NaBaAgSnSe4 (No. 82); DFT (PBEsol); theoretical band gap: 0.63 eV
Ca4Sc6O13 (No. 217); DFT-LDA; theoretical band gap: 3.62 eV
Sc3ZrCu2 (P4/mmm); HSE06 hybrid DFT; theoretical band gap: 0.00 eV
TlSnGaF6 (P3); HSE06 hybrid DFT; theoretical band gap: 5.26 eV
PtH2Br2 (No. 65); HSE06+D3(BJ) (remark: doubtful); theoretical band gap: 0.42 eV
ordered MgSe0.5Te0.5 (No. 122), +1.2% (001) biaxial strain; GLLB-SC; theoretical band gap: 4.37 eV
WRu2Ag (Cmcm); DFT (PBEsol); theoretical band gap: 0.00 eV
RbAgO2 (Pmmm); HSE06 hybrid DFT; theoretical band gap: 2.38 eV
β-BaZrP2O8; DFT (PBEsol) (remark: doubtful: two programs disagree under PBEsol); theoretical band gap: 3.94 eV
CNb2 (No. 164); r2SCAN meta-GGA; theoretical band gap: 0.00 eV [experimental value: NbC0.5 (alloy, orthorhombic): band gap 0 eV (a metal, no gap)]
Mo2Co3Ni (No. 187); r2SCAN meta-GGA; theoretical band gap: 0.00 eV
ordered In0.8Ga0.2P0.4Sb0.6 (No. 160), +1.6% (0001) biaxial strain; HSE06 hybrid DFT; theoretical band gap: 0.00 eV
1T-hafnium disulphide, shear strain of +2.4% between the [1-100] and [11-20] directions; DD-RSH-CAM; theoretical band gap: 1.81 eV [experimental value: unstrained HfS2 (P-3m1): band gap 1.96 eV]
beta-diniobium nitride (No. 162); r2SCAN meta-GGA; theoretical band gap: 0.00 eV [experimental value: Nb2N (hexagonal, P63/mmc): band gap 0 eV (a metal, no gap)]
cadmium sulphide (No. 36); HSE06 hybrid DFT; theoretical band gap: 2.27 eV [experimental value: CdS (P63mc): band gap 2.42 eV (bulk)]
GeClBr (No. 12); rVV10 (remark: doubtful: it relaxed to a cell whose proportions differ from the given one's by over 8%); theoretical band gap: 2.26 eV